r2SCAN run on Mg2N2Zn (I4/mmm), calculated at 300 K finished: frequency below which heat is carried in 100 nm grains (50%) = 155 cm-1, frequency below which heat is carried in 100 nm grains (90%) = 368 cm-1
r2SCAN run on Sr3Al2O6 (I4/mmm), at 600 K finished: frequency below which heat is carried in 100 nm grains (50%) = 121 cm-1, frequency below which heat is carried in 100 nm grains (90%) = 461 cm-1